At the optPBE-vdW level, Bi$_{\mathrm{Se}}$ (site 1 of 9) in ordered Hf$_{0.6}$Zr$_{0.4}$S$_{0.2}$Se$_{1.8}$ [P3m1] (1-in-36 replacement) (remark: doubtful: it includes the strain energy of another functional's geometry) shows a substitution energy of 2.51 eV.

At the GGA-PBEsol level, Cd$_{\mathrm{Al}}$ in Nb$_5$Al [C2/m] (1-in-4 replacement) shows a substitution energy of 1.08 eV.

According to r²SCAN, F$_{\mathrm{O}}$ (4-fold site) in La$_2$ScPdO$_6$ [C2/m] (1-in-18 replacement) has a substitution energy of -1.09 eV.

According to r²SCAN, Sb$_{\mathrm{Pd}}$ (9-fold site) in Pd$_3$S [Cmcm] (1-in-24 replacement) has a substitution energy of 0.84 eV.